Simulation summary

ordered In₀.₅Al₀.₅N in Pna2₁, #33, Mg(In) by r²SCAN with HSE06 band edges (remark: further charges may be stable) → no. of unpaired e⁻ (charge 0) 1, no. of unpaired e⁻ (charge -1) 0.00
ErBi2O4Cl in P4/mmm, Bi vacancy by r²SCAN with HSE06 band edges (remark: further charges may be stable) → no. of unpaired e⁻ (charge +3) 0.00, no. of unpaired e⁻ (charge +2) 1, no. of unpaired e⁻ (charge +1) 2, no. of unpaired e⁻ (charge -2) 1, no. of unpaired e⁻ (charge -3) 0.00
paracelsian-type SrGa₂Si₂O₈, V(Si), 4e site (0.45, 0.7, 0.06) by r²SCAN with HSE06 band edges → no. of unpaired e⁻ (charge -4) 0.00
La₃CuGeS₇ in P6₃, #173, Cu(La) by r²SCAN with HSE06 band edges (remark: further charges may be stable) → no. of unpaired e⁻ (charge 0) 0.00, no. of unpaired e⁻ (charge -1) 1, no. of unpaired e⁻ (charge -2) 0.00
SrAgAsO4 in Cmcm, Ag on Sr's site by r²SCAN with HSE06 band edges (remark: further charges may be stable) → no. of unpaired e⁻ (charge 0) 1, no. of unpaired e⁻ (charge -1) 0.00
AgAlGe2O6 in C2/c, Mg on Al's site by r²SCAN with HSE06 band edges (remark: further charges may be stable) → no. of unpaired e⁻ (charge 0) 1, no. of unpaired e⁻ (charge -1) 0.00
CuSCN in P63mc, As on S's site by r²SCAN with HSE06 band edges (remark: further charges may be stable) → no. of unpaired e⁻ (charge 0) 1, no. of unpaired e⁻ (charge -1) 0.00
Mg₃MoN₄ in Pmn2₁, #31, Li(Mg), site at 0 0.16 0, multiplicity 2, Wyckoff letter a by r²SCAN with HSE06 band edges (remark: further charges may be stable) → no. of unpaired e⁻ (charge 0) 1, no. of unpaired e⁻ (charge -1) 0.00
wurtzite-stannite Cu₂ZnSnS₄, N(S), site at 0 0.67 0.38, multiplicity 2, Wyckoff letter a by r²SCAN with HSE06 band edges (remark: further charges may be stable) → no. of unpaired e⁻ (charge 0) 1, no. of unpaired e⁻ (charge -1) 0.00
Al₂TeSe₂ in I4₁md, #109, Se(Te) by r²SCAN+rVV10 with HSE06 band edges → no. of unpaired e⁻ (charge +1) 1, no. of unpaired e⁻ (charge 0) 0.00, no. of unpaired e⁻ (charge -2) 0.00
perovskite YGaO3 in Pnma, Mg on Y's site by r²SCAN with HSE06 band edges → no. of unpaired e⁻ (charge +2) 1, no. of unpaired e⁻ (charge +1) 0.00, no. of unpaired e⁻ (charge 0) 1, no. of unpaired e⁻ (charge -1) 0.00
Mg3ZnO4 in P4/mmm, Zn vacancy by r²SCAN with HSE06 band edges (remark: further charges may be stable) → no. of unpaired e⁻ (charge -1) 1, no. of unpaired e⁻ (charge -2) 0.00
kyanite-type Al₂GeO₅ in P-1, #2, N(O), 2i site at (0.25, 0.51, 0.73) by r²SCAN with HSE06 band edges (remark: further charges may be stable) → no. of unpaired e⁻ (charge 0) 1, no. of unpaired e⁻ (charge -1) 0.00
Sr₉Cu₂Zn₄O₁₄ in C2/m, #12, Cu(Zn), 4i site at (0.4, 0, 0.46) by r²SCAN with HSE06 band edges (remark: further charges may be stable) → no. of unpaired e⁻ (charge 0) 1, no. of unpaired e⁻ (charge -1) 0.00
CaTa₂O(P₄O₁₃)(P₂O₇) in C2/m, #12, Hᵢ by r²SCAN with HSE06 band edges (remark: further charges may be stable) → no. of unpaired e⁻ (charge +1) 0.00, no. of unpaired e⁻ (charge 0) 1
2H-WSe₂ in P6₃/mmc, #194, Sb(W) by r²SCAN+rVV10 with HSE06 band edges → no. of unpaired e⁻ (charge 0) 1, no. of unpaired e⁻ (charge -1) 0.00, no. of unpaired e⁻ (charge -2) 1